{"compound": "gaseous BCl3(OH2)", "system": "name: aquatrichloroboron", "method": "binary-encounter-Bethe (BEB) theory on Hartree-Fock orbitals with an ωB97M-V threshold", "remark": "not checked against measurements", "total ionization cross section at an incident electron energy of 12 eV [Å²]": 0.153, "total ionization cross section at an incident electron energy of 15 eV [Å²]": 1.61, "total ionization cross section at an incident electron energy of 20 eV [Å²]": 4.63, "total ionization cross section at an incident electron energy of 30 eV [Å²]": 8.84, "total ionization cross section at an incident electron energy of 50 eV [Å²]": 12.4, "total ionization cross section at an incident electron energy of 70 eV [Å²]": 13.1}
{"compound": "H-covered Si0.5Ge0.5(001)-2×1, coherently strained to Si (−2.0% in-plane strain)", "system": "reaction PH3(g) + H* → PH2* + H2(g) (exchange with a surface group; the two bonds swap partners) at a surface Si atom, 2.36 nm² slab cell", "method": "HSE06-D3(BJ)//r2SCAN+rVV10", "remark": "not checked against measurements; one random arrangement of the alloy", "Ea (relative to the adsorbed state) [eV]": 2.15, "transition state energy with respect to the isolated reactants [eV]": 1.82, "backward barrier from the adsorbed products [eV]": 2.24, "ΔE‡_overall, largest rise from any state to a subsequent one, desorption step included [eV]": 2.15}
{"compound": "interstitial H near the interface of monoclinic HfO2(001) on amorphous SiO2", "system": "3.2 Å into the amorphous SiO2 from interface 2, bonded to 1 O at charge +1, bonded to 1 Si at charge -1", "method": "HSE06", "remark": "one site in one model; its depth differs with its charge", "total spin magnetisation in charge state +1 [Bohr magnetons]": 0.00, "shortest bond length of the H atom, to O, charge state +1 [Å]": 0.964, "IAO-based partial atomic charge on H at total charge +1 [e]": 0.44}
{"compound": "gaseous Mo(N(CH3)2)3(CH3O)", "method": "r2SCAN-D4//ωB97X-D3(BJ)", "spin-splitting energy E(S = 1) − E(S = 0) [kJ mol⁻¹]": 19.4}
{"compound": "gaseous WBr4", "method": "ωB97X-D3(BJ)", "μ [D]": 0.01}
{"compound": "Si–N bond cleavage in Si(NH2)2F-NHSiH3 (silicon nitride cluster model) via acid hydrolysis with aqueous H3O⁺", "system": "2 added explicit waters, c(etchant) = 1 mol/L, along the associative path", "method": "LC-ωPBE-D3(BJ)/SMD//B3LYP-D4", "remark": "this method missed its lab check", "ΔGRC relative to isolated reactants (T = 25 °C) [kJ mol⁻¹]": -15.0, "Gibbs free energy of the first transition state (Si-O bond formation) relative to the separated reactants at 25 °C [kJ mol⁻¹]": -4.9, "relative Gibbs energy of intermediate 1 (adduct, 25 °C, separated reactants = 0) [kJ mol⁻¹]": -24.7, "ΔG(separated reactants → TS2) at 25 °C with 3 H transfers in TS2 [kJ mol⁻¹]": -15.8, "G(INT2, adduct) − G(separated reactants) at 25 °C [kJ mol⁻¹]": -83.2, "relative Gibbs energy of the third transition state (Si-O bond formation, 25 °C, separated reactants = 0) [kJ mol⁻¹]": -58.4}
{"compound": "gaseous AlMe(NH2)2⁺", "system": "doublet, cation of: diamido(methyl)aluminium", "method": "ωB97X-D3(BJ)", "minimum Hirshfeld-partitioned net spin population of an NH₂ ligand": 0.12, "highest amido-group spin population (Hirshfeld)": 0.87}
{"compound": "surface step CH2CH* + O* → CH2C* + OH* on the (110) face of molybdenum", "method": "rev-vdW-DF2", "remark": "not checked against measurements", "reaction energy at infinite separation of the adsorbed species [eV]": 0.90}
{"compound": "4H-SiC", "system": "(N_C–O_i) defect complex, 4H polytype, charge 0, spin 1/2, on the quasi-cubic site of C, about Cs symmetry, nucleus: N with 4 Si at 1.81 to 1.95 Å, part of the defect, 1.95 Å from the atom with the most spin", "method": "HSE06", "remark": "this charge is never the stable one", "¹⁴N HFC principal value Aii (lowest in magnitude) [MHz]": 51.3, "¹⁴N A-tensor eigenvalue of intermediate magnitude [MHz]": 51.4, "principal ¹⁴N hyperfine coupling constant of largest magnitude [MHz]": 56.2, "core spin-polarisation contribution to the ¹⁴N Fermi contact term [MHz]": -0.48}
{"compound": "*CH3CH2C → *CH3CHC + *H on t-MoSi2(112) (tetragonal phase, Si-terminated)", "method": "harmonic transition-state theory on r2SCAN+rVV10//rev-vdW-DF2", "remark": "the same calculation in rev-vdW-DF2 missed its lab check on barriers; the surface itself rearranges", "log10 kb (s⁻¹ per site, unit coverages) at 300 °C": 3.6}
{"compound": "low-density non-crystalline InGaZnO4 (mass density 5.24 g/cm³)", "system": "Zn atom (neighbours O at 1.92, 1.92, 1.97 and 2.07 Å; nearest metal Zn at 2.92 Å), quenched structure 5, no defects", "method": "LAK ΔSCF on r2SCAN geometries", "remark": "not checked against measurements; a learned potential made the glass", "Zn 2p core-level shift (CLS) from the mean Zn binding energy in the pristine film [eV]": -0.29}
{"compound": "GaP", "space_group": "F-43m", "system": "perfect screw dislocation, Burgers vector 1/2⟨110⟩, line along ⟨110⟩, core structure: glide set, reconstructed with a double period, dipole array with cores 19 Å apart", "method": "dielectric-dependent r2SCAN hybrid on r2SCAN geometries", "remark": "the same calculation in HSE06 missed its lab check", "highest occupied level relative to the bulk VBM (bulk band gap 2.35 eV) [eV]": 0.17, "lowest unoccupied state above the bulk valence band maximum, for a bulk band gap of 2.35 eV [eV]": 1.91}
{"compound": "RuAl(110) surface carrying 1.0 adsorbed sulfur atoms per nm², with no adsorbates beforehand", "system": "reaction S(g) → S(surface), lateral cell area of 1.00 nm²", "method": "r2SCAN+rVV10", "remark": "this method missed its lab check; r2SCAN+rVV10's magnetism here may be an artefact", "average ΔE of reaction over the coverage range from zero to the present coverage [eV]": -5.47}
{"compound": "OH-terminated amorphous SiO2 (4.1 OH nm⁻²)", "system": "p-toluidine adsorbed, cell footprint 1.45 nm², gas pressure set to 10 Pa", "method": "transition-state theory on HSE06-D3(BJ)//r2SCAN+rVV10", "remark": "not checked against measurements; one patch of a glass that a learned potential made; the slab has a lower form", "log10 θ_mol,eq (fractional, non-reactive) at 250 °C": -2.9}
{"compound": "CoSi", "space_group": "P213", "system": "free-standing 0.78 nm diameter [100] nanowire, 20 atoms per repeat, as Co10Si10", "method": "RPBE on rescaled r2SCAN geometries", "remark": "functionals differ widely on its moments; another spin state competes", "N(EF) [states/(eV atom)]": 0.720}
{"compound": "amorphous In-Ga-Zn oxide (In:Ga:Zn = 5:1:6)", "system": "In atom (bonded to 6 O; 3.47 Å from the defect) at an O vacancy (charge +2; the missing O was bonded to 2 In and 1 Zn; nearest metals Zn at 2.1 Å, In at 2.4 Å, In at 2.4 Å, Zn at 3.0 Å and In at 3.3 Å)", "method": "HSE06 on r2SCAN geometries", "remark": "such values missed their lab check, which had only other elements; a learned potential made the glass; includes a lasting rearrangement of the glass", "quadrupole coupling constant C_Q of ¹¹⁵In [MHz]": -319}
{"compound": "amorphous In-Zn oxide (In:Zn = 1:2)", "system": "Zn atom (bonded to 4 O; 3.78 Å from the defect) at an O vacancy holding two H (charge 0; as two H on metals; the missing O was bonded to 2 In and 2 Zn; nearest metals Zn at 1.9 Å, In at 2.1 Å, In at 2.2 Å, Zn at 3.0 Å and Zn at 3.3 Å)", "method": "LAK on r2SCAN geometries", "remark": "such values missed their lab check; a learned potential made the glass", "⁶⁷Zn C_Q [MHz]": 19.7}
{"compound": "amorphous In-Ga-Zn-O (In:Ga:Zn = 2:1:1)", "system": "O atom (bonded to 3 In and 1 Ga; 3.89 Å from the defect) at interstitial H (charge +1; as a hydroxyl; nearest metals Ga at 2.4 Å, In at 2.5 Å, Zn at 2.6 Å, In at 2.6 Å and Zn at 3.0 Å)", "method": "LAK on r2SCAN geometries", "remark": "such values missed their lab check; a learned potential made the glass", "¹⁷O NMR quadrupolar coupling parameter C_Q [MHz]": 1.78}
{"compound": "Si", "space_group": "Fd-3m", "system": "ordered alloy with Ge on 1 of 16 Si sites, neutral Si15Ge cell of symmetry F-43m, in shear on (111) along [11-2], other stresses relaxed", "method": "r2SCAN", "bond distance r_Si–Ge (bond with the largest elongation, shear strain 34.1%) [Å]": 2.464, "bond distance r_Si–Ge (bond with the largest elongation, shear strain 35%) [Å]": 2.466, "bond distance r_Si–Ge (bond with the largest elongation, shear strain 38.5%) [Å]": 2.476, "bond distance r_Si–Ge (bond with the largest elongation, shear strain 42%) [Å]": 2.493, "bond distance r_Si–Ge (bond with the largest elongation, shear strain 45.5%) [Å]": 2.508}
{"compound": "C vacancy near the interface of SiO2 on 4H-SiC(11-20)", "system": "5.3 Å past interface 2 into 4H-SiC, position bonded to 4 silicon atoms", "method": "HSE06", "remark": "one site in one model; a metastable level; this method missed its lab check", "defect level (-1/-2) above EV of a-SiO2 [eV]": 4.90, "thermodynamic transition level (-1/-2), energy below the conduction band minimum of amorphous SiO2 [eV]": 2.57}
{"compound": "amorphous indium-gallium oxide (2:1 In:Ga)", "system": "In atom (bonded to 5 O; 3.47 Å from the defect) at interstitial H (charge -1; as H on metal; nearest metals In at 1.8 Å, In at 2.2 Å, In at 2.5 Å, In at 3.0 Å and In at 3.2 Å)", "method": "r2SCAN", "remark": "such values missed their lab check, which had only other elements; a learned potential made the glass; usually not the lowest form at this charge; includes a lasting rearrangement of the glass", "quadrupole coupling constant C_Q of ¹¹⁵In [MHz]": 290, "asymmetry parameter of the nuclear quadrupole interaction": 0.74}
{"compound": "reaction EtCpH* → (EtCp)* + H* on Ni-terminated δ-Ni2Si(100) (axes b < a < c)", "system": "EtCpH: 1-ethylcyclopentadiene", "method": "harmonic transition-state theory on r2SCAN+rVV10//rev-vdW-DF2", "remark": "the same calculation in rev-vdW-DF2 missed its lab check on barriers", "log10(kf/s⁻¹) at 200 °C": 6.5, "log10(kf/s⁻¹) at 300 °C": 7.7, "log10(kf/s⁻¹) at 400 °C": 8.6, "log10 kb (s⁻¹ per site, unit coverages) at 300 °C": 7.9, "log10 of the probability of reaction per surface impingement from the gas at 300 °C": 0.0}
{"compound": "rutile TiO2 with 3 Zr for Ti in 8 formula units", "system": "one quasi-random cell, stress-free, space group Cm", "method": "r2SCAN+rVV10", "remark": "not checked against measurements", "mean titanium–ligand distance [Å]": 1.960, "minimum Ti bond distance d_min [Å]": 1.893, "effective number of nearest neighbors around Ti": 5.7, "maximum displacement of titanium atoms from their ideal sites [Å]": 0.16, "mean zirconium–ligand distance [Å]": 2.078, "minimum Zr bond distance d_min [Å]": 2.025}
{"compound": "gas-phase dissociation Ir(Me-amd)(C2H4) → Ir(Me-amd) + C2H4", "system": "Me-amd: N,N'-dimethylacetamidinato", "method": "B2GP-PLYP-D3(BJ)//ωB97X-D3(BJ)", "remark": "not checked against measurements", "BDE at 0 K [eV]": 2.68}
{"compound": "gas-phase electron-impact dissociative ionization NbCl5(CO) + e⁻ → Cl⁺ + NbCl4(CO) + 2e⁻", "method": "PBE0-D3(BJ)//ωB97X-D3(BJ)", "remark": "not checked against measurements", "reaction threshold energy from thermochemistry at 0 K [eV]": 15.79}
{"compound": "tetragonal YC2", "space_group": "I4/mmm", "method": "HSE06", "remark": "not checked against measurements", "Sharvin conductance per unit area through the (001) plane [×10¹⁵ S/m²]": 0.819, "Sharvin conductance per unit area through the (100) plane [×10¹⁵ S/m²]": 0.649, "Sharvin conductance per unit area through the (110) plane [×10¹⁵ S/m²]": 0.601, "Sharvin conductance per unit area through the (101) plane [×10¹⁵ S/m²]": 0.702, "Sharvin conductance per unit area through the (111) plane [×10¹⁵ S/m²]": 0.642, "ballistic conductance per area, mean over all planes [×10¹⁵ S/m²]": 0.698}
{"compound": "fragmentation of adsorbed Ti(C2H4)I3 into TiI3 and C2H4 adspecies on Al-terminated Al3Ti(110)", "method": "r2SCAN+rVV10//rev-vdW-DF2", "remark": "this method puts whole depositions too far uphill; may include the slab's own magnetism", "reaction energy at infinite separation of the adsorbed species [eV]": 0.27}
{"compound": "reaction Ru(CH3)Cp(CO)2(g) + CH3OH(g) → Ru(s) + CpH(g) + HCHO(g) + 2 CO(g) + CH4(g)", "method": "ωB97M(2) with measured sublimation enthalpies", "remark": "the same calculation in ωB97M-V missed its lab check", "reaction enthalpy at 298 K [eV]": 1.74}
{"compound": "hexagonal NbSi2", "space_group": "P6222", "system": "substitutional Cl (Cl_Nb) in the off-centre configuration", "method": "LAK + defect scattering theory", "remark": "not checked against measurements", "Δρ0,avg/c in the dilute limit [μΩ cm per at.%]": 71.2}
{"compound": "amorphous Si3N4 with 4.3 NH2 and 4.3 NH per nm²", "system": "reaction N-H* + Hf(MeCp)2Me(OMe) → N-Hf(MeCp)2(OMe)* + CH4 (Hf(MeCp)2Me(OMe) = methoxo(methyl)bis(methylcyclopentadienyl)hafnium) at a full inhibitor layer of acetic acid (bound by AcOH + NH2* → C2H3O2* + NH3; 4.3 per nm²), less one molecule per cell,, 1.16 nm² cell, gas at 10 Pa", "method": "transition-state theory on optB88-vdW//r2SCAN+rVV10", "remark": "not checked against measurements; a spectator ligand has slipped on or left its metal; its edge-sharing tetrahedra may be unusually reactive; one patch of a glass that a learned potential made; the slab has a lower form; with estimated vibrations", "log10 of the net rate per site in s⁻¹ at 150 °C, for this reaction in the absence of competing ones": -14.7, "log10 of the net rate per site in s⁻¹ at 250 °C, for this reaction in the absence of competing ones": -12.6, "log10 of the net rate per site in s⁻¹ at 350 °C, for this reaction in the absence of competing ones": -11.3}
{"compound": "bixbyite In2O3", "space_group": "Ia-3", "system": "Mo_In, 6-coordinate In site, mean In–O bond length 2.19 Å, spin-only moments 1 μB (charge +2) and 2 μB (charge +1), charge +2 in a higher-lying local minimum", "method": "r2SCAN", "remark": "the host also self-traps holes; from an extrapolated curve; such barriers missed their lab check, and real ones can be far lower", "height of the crossing point above the initial-state minimum in the configuration coordinate diagram, hole capture at q = +1 [eV]": 0.21, "Marcus barrier for hole capture in charge state +1 [eV]": 0.24}
{"compound": "an isolated pair of neutral Ne and Cd atoms", "system": "lowest electronic state found, positive if the Cd end is positive", "method": "scalar-relativistic r2SCAN", "dipole moment function μ(R) at R = 3 Å [D]": -0.35}